Calculated properties

Compound, System, Functional, Remark, "Percolation barrier for permeation through the glass, measured from the free gas [eV]", "Percolation barrier for diffusion through the glass, measured from the deepest site [eV]"
amorphous SiO2 network, "one H2 molecule, at one cell's bottleneck, in a ring of 7 Si and 7 O atoms, centred 2.27 Å from the nearest atom of the undisturbed glass, closest contact H to O 2.11 Å", rev-vdW-DF2 on r2SCAN+rVV10 geometries, not checked against measurements; a learned potential made the glass, 0.36, 0.51